First-principles data

optB88-vdW run on rock-salt InN (Fm-3m), -2.4% biaxial strain in the (110) plane finished: minimum optical phonon frequency ω_min at the Γ point (imaginary modes negative) = 243.4 cm-1